Simulation summary

| formula | space group | case | theory | remark | result |
|---|---|---|---|---|---|
| Ge(100)-(2×1):Cl with one Cl per dimer atom | - | etch step (*Ge)2(*GeCl)GeCl + HF(g) → (*Ge)2GeClF + *GeHCl (HF breaking the Ge-Ge dimer bond), 1.28 nm² cell | r2SCAN+rVV10 | not checked against measurements | E_ads = E(surface + reactant) − E(surface) − E(reactant) -0.36 eV |
| a bilayer of SnSSe (Se-Sn-S from the bottom) on HfSe2 midway between AbC AcB and AbC BaC stacking | - | sites lettered from the bottom, anions in capitals, strained to a common lattice | HSE06-D3(BJ) on r2SCAN+rVV10 geometries | not checked against measurements | potential step (top vacuum minus bottom vacuum) -317.1 mV |
| A-type La2O3 | - | substitutional iron on the lanthanum site, net spin 4 μB at charge -1 and 3 μB at charge -2 | HISS | it has rearranged away from the named sites; a lower electronic state was found; the host also self-traps holes; such values missed their lab check | photon energy of vertical emission on hole capture at charge -2, if radiative 3.35 eV |
| Ga-Zn-O in the amorphous phase (Ga:Zn at. ratio 2:1) | - | Zn atom (bonded to 5 O; to 4 O without the defect; 2.62 Å from the defect) (the lower in shift of 2 such) at interstitial H (charge +1; as a hydroxyl; nearest metals Ga at 2.3 Å, Zn at 2.6 Å, Zn at 2.6 Å, Ga at 3.0 Å and Zn at 3.3 Å) | r2SCAN | not checked against measurements; a learned potential made the glass; without the cell's charged background, about 0.2 eV higher per unit of positive charge; with the core hole its sign may differ | ΔEB(Zn 1s, initial state) with respect to the pristine-film Zn average 0.22 eV; initial-state Zn 1s core-level binding energy shift relative to the same atom in the defect-free structure 0.19 eV |
| amorphous multicomponent oxide with In, Ga and Zn cations in a mole ratio of 10:1:1 | - | O atom (bonded to 3 In; 3.47 Å from the defect) at an O vacancy with one H 2.5 Å away (charge -1; as H on metal; the missing O was bonded to 2 In and 1 Ga; the metals nearest to the vacant site are In at 1.4 Å, Ga at 1.6 Å, In at 2.2 Å, In at 3.2 Å and In at 3.5 Å) | r2SCAN | not checked against measurements; a learned potential made the glass; metals trap two of the electrons, and in HSE06 such forms are almost never as stable as charge +1; without the cell's charged background, about 0.2 eV higher per unit of positive charge; with the core hole its sign may differ | ΔEB(O 1s, initial state) with respect to the pristine-film O average -0.10 eV; initial-state O 1s core-level binding energy shift relative to the same atom in the defect-free structure 0.03 eV |
| reaction Rh(acac)(cod)* → Rh(cod)* + acac* on Rh(111) precovered with 5.7 NH per nm² | - | 1.57 nm² cell, acac: acetylacetonate, cod: 1,5-cyclooctadiene | harmonic transition-state theory on optB88-vdW//rev-vdW-DF2 | the same calculation in rev-vdW-DF2 missed its lab check on clean surfaces' barriers; any barrier to entering the layer is left out; may be too fast, as any rise to the separated fragments isn't counted | log10 of the reactive sticking probability at 300 °C, assuming no blocking by the layer -3.9 |
| Cu substituted for Si at the (211) twin boundary of C11b-type MoSi2 | - | substituting on the most open Si site, one solute atom per 0.85 nm² | r2SCAN | not checked against measurements | impurity segregation energy with respect to a substitutional lattice site in bulk MoSi2 (negative if bound) -0.71 eV |
| CMo | P-6m2 | vacancy-mediated zinc diffusion, on C's site, paired with a vacancy of C | r2SCAN | not checked against measurements | solute–vacancy binding energy (positive = attractive) 0.36 eV |
| Ti–N bond cleavage in TiF3-NH2 (a cluster model of an oxidized titanium nitride surface) by HF in aqueous solution | - | 3 further explicit waters, etchant at 1 mol/L, a path on which the metal first binds the new group | ωB97M-V/SMD//B3LYP-D4 | this method missed its lab check; the metal has fewer neighbors than in many solids, so may react far more easily than its film; the metal may hold too few waters; ωB97M-V's barriers on metals are below measured ones | ΔG‡(25 °C, largest rise from reactants or any earlier minimum) 63.7 kJ/mol; common logarithm of the transition-state theory (TST) rate per bond per second in 1 molar etchant at 25 °C 1.6 |
| cubic O3Sc2 | - | oxygen vacancy adjacent to substitutional zirconium on the scandium site, charge -1, on the Sc site with 6 O at 2.08 to 2.16 Å, atom: Sc with 5 O at 2.05 to 2.27 Å, 2.1 Å from the defect | HSE06 ΔSCF on r2SCAN geometries | such values missed their lab check, which had only other elements | scandium 2p core-electron binding energy minus its value at the same site in the defect-free lattice -2.61 eV; Sc 2p core-level shift with respect to the site-averaged pristine bulk value -2.64 eV |
| clean bixbyite In2O3(111) | - | ligand transfer O* + PCl3 → O-PCl2* + Cl*, which hands Cl to a top In atom (originally bonded to 5 O), 1.78 nm² cell | r2SCAN+rVV10 | - | transition-state Bader charge of the reacting In atom 1.93 e; transition-state Bader charge of the reacting O atom -1.21 e; transition-state Bader charge of the reacting P atom 1.48 e; transition-state Bader charge of the reacting Cl atom -0.54 e |
| amorphous In-Ga-Zn oxide (In:Ga:Zn = 1:3:6) | - | O atom (bonded to 1 In and 3 Zn; 2.99 Å from the defect) at an O vacancy with one H 4.2 Å away (charge -1; as H on metal; the missing O was bonded to 1 Ga and 3 Zn; the metals nearest to the vacant site are Zn at 1.4 Å, Zn at 1.4 Å, Zn at 1.6 Å, Zn at 3.4 Å and Zn at 3.4 Å) | HSE06 on r2SCAN geometries | such values missed their lab check; a learned potential made the glass; metals trap two of the electrons, and in HSE06 such forms are almost never as stable as charge +1; the sign means little, as η is near 1 | NQCC C_Q for ¹⁷O -2.14 MHz |